Calculated properties

compound	symmetry	system	functional	remark	result
Hf0.5Zr0.5O2 (polar orthorhombic, Pca2_1) co-doped with La on 12.5% and Ti on 6.25% of cation sites, with charge-compensating vacancies on 3.12% of the O sublattice	-	zero stress, one Hf13Zr13La4Ti2O62 SQS supercell, coherent switching, oxygen moving across the cation planes, Pbcm pathway	r²SCAN+rVV10	includes an atom's hop to another site	mean travel of the anions relative to the cations 0.837 Å; effective charge of an anion over its travel -2.00 e
the reaction CH3NC(CH3)NC* → CH2NC(CH3)NC* + H* on Co/Si-terminated CoSi(100)	-	-	optB88-vdW//rev-vdW-DF2	not checked against measurements	reaction energy (each species adsorbed separately) 0.33 eV
180-degree domain wall lying in the (100) plane of tetragonal BaTiO3	-	both lattice directions normal to the polar axis strained by -1%	r²SCAN+rVV10	-	mean bond length of Ti (inside a domain) 2.001 Å; mean bond length of Ba (inside a domain) 2.826 Å; mean bond length of Ti (at the wall) 2.001 Å; mean bond length of Ba (at the wall) 2.825 Å; mean bond length of Ba (at the moving wall's transition state) 2.824 Å; mean bond length of Ti (at the moving wall's transition state) 1.995 Å
adsorbate-free Mo(110)	-	surface Mo atom (bonded to 10 Mo, and to 2 C and Ru of the adsorbate; 0.1 Å below the adsorbate-free surface's top heavy atom) beside intact adsorbed tricarbonyl(2,3-dimethylbutadiene)ruthenium, coverage 0.89 × 10¹⁴ cm⁻²	r²SCAN on r²SCAN+rVV10 geometries	at best metastable, as a reacted form is lower	Bader charge of Mo (ground state) 0.33 e; Bader charge of Mo (with the core hole, counting its charge) -0.14 e
polar orthorhombic (Pca21) HfO2 with Te on 6.25% of the cation sites	-	unstressed, one Hf30Te2O64 SQS, uniform polarization inversion, polar → tetragonal → reversed polar	r²SCAN+rVV10	the tetragonal structure is distorted	volume per cation site (at the transition state) 33.85 Å³; theoretical band gap (at the transition state) 3.87 eV
isolated Mn⁰–Rb⁰ atom pair	-	lowest-energy state found, with respect to the isolated atoms	scalar-relativistic PBE0	not checked against measurements	interaction energy (0.6 Å apart) 867.2 eV; interaction energy (0.7 Å apart) 514.1 eV; interaction energy (0.8 Å apart) 307.6 eV; interaction energy (0.9 Å apart) 186.4 eV; interaction energy (1 Å apart) 118.6 eV; interaction energy (1.1 Å apart) 76.37 eV
gas-phase reaction HN(CH3)2 → CH3NCH2 + H2	-	-	transition-state theory on ωB97M(2)//PBE0-D3(BJ) with Lindemann falloff	the same calculation in ωB97M-V missed its lab check on main-group rates	log10 of the rate constant in s⁻¹ (300 °C, in 100 Pa of N2) -26.0
gas-phase dissociative ionization e⁻ + HiPr-amd → (CH3)2CHNHC(CH3)NC(CH3)2 + H⁺ + 2 e⁻	-	parent molecule: N,N'-diisopropylacetamidine	B2GP-PLYP-D3(BJ)//ωB97X-D3(BJ)	this method's mean absolute error is over its lab check's limit	thermochemical threshold energy at 0 K 17.28 eV
bare Ru(0001) substrate	-	ordered monolayer of the alkyne C8H6 (R-C≡CH → RCC* + ½ H2, R = phenyl), grafting density 4.54 molecules/nm², 2 per simulation cell	BEEF-vdW on rev-vdW-DF2 geometries	not checked against measurements	reaction energy per molecule (from the uncoated surface and the gas, negative if favourable) -2.05 eV; work function of the uncoated surface 5.23 eV
Mn_Cu at the (211) twin boundary in θ-CuAl2	-	substitutional at a Cu site 0.5 Å from the GB plane, one solute per 0.74 nm²	r2SCAN	not checked against measurements	segregation energy from a substitutional site in bulk CuAl2 (negative if bound) 0.06 eV
C2H5_ad → CH3CH_ad + H_ad on PtSi (011) (Si-terminated, axes b < a < c)	-	-	harmonic transition-state theory on optB88-vdW//rev-vdW-DF2	the same calculation in rev-vdW-DF2 missed its lab check on barriers	log10 of the forward rate constant in s⁻¹ (200 °C) -5.8; log10 of the forward rate constant in s⁻¹ (300 °C) -2.5; log10 of the forward rate constant in s⁻¹ (400 °C) -0.2; log10 of the backward rate constant in s⁻¹ (300 °C, per site at unit coverages) 4.3
amorphous 5:1:3 indium-gallium-zinc oxide	-	O atom (of those within 4 Å) whose 1s level changes most at an O vacancy (charge +2)	LAK ΔSCF on r²SCAN geometries	not checked against measurements; a learned potential made the glass; some sites aren't minima in HSE06; some sites include a lasting rearrangement of the glass	scatter (1σ) of the core-level O 1s binding-energy shift (over 16 sites) 0.34 eV
pristine C54 TiSi2(001)	-	S atom (bonded to 2 H, and to Ti of the surface) of intact adsorbed H2S, coverage 0.64 × 10¹⁴ cm⁻²	r²SCAN+rVV10	the thin slab distorts; the surface is metastable, as it has a lower form; at best metastable, as a reacted form is lower	bond length S-H 1.35 Å; bond length S-Ti (to the surface) 2.61 Å; height above the adsorbate-free surface's top heavy atom 2.6 Å
Pt2Si	I4/mmm	0.2 at.% excess Si	r²SCAN + dilute-defect thermodynamics	this method missed its lab check on diffusion in compounds; a lower path may exist	effective activation energy at 300 °C of diffusion by the Si vacancy, formation plus migration (along c) 6.93 eV; effective activation energy at 300 °C of diffusion by the Pt antisite-vacancy pair, formation plus migration (along c) 11.42 eV; effective activation energy at 300 °C of diffusion by the Si antisite-vacancy pair, formation plus migration (along c) 1.10 eV; effective activation energy at 300 °C of diffusion by the divacancy, formation plus migration (along c) 4.62 eV; effective activation energy at 300 °C of diffusion by the Si interstitial, formation plus migration (along c) 2.79 eV
amorphous indium-gallium oxide (1:5 In:Ga)	-	In atom (bonded to 6 O; 2.75 Å from the defect) at interstitial H (charge +1; as a hydroxyl; nearest metals Ga at 2.4 Å, Ga at 2.6 Å, In at 2.7 Å, Ga at 2.9 Å and Ga at 3.6 Å)	r2SCAN	such values missed their lab check, which had only other elements; a learned potential made the glass; the sign means little, as η is near 1	quadrupole coupling C_Q of ¹¹⁵In -209 MHz; field-gradient asymmetry η 0.90
cubic Pt	Fm-3m	C_i migration	r²SCAN + harmonic transition-state theory	this method missed its lab check on diffusivities; run without spin, though r2SCAN would give the crystal moments	log10 of the diffusivity in m²/s (100 °C) -21.7; log10 of the diffusivity in m²/s (400 °C) -14.8; log10 of the diffusivity in m²/s (800 °C) -11.6; activation energy of diffusion (Arrhenius slope at 400 °C) 1.15 eV; log10 of the diffusion prefactor D0 in m²/s (400 °C) -6.2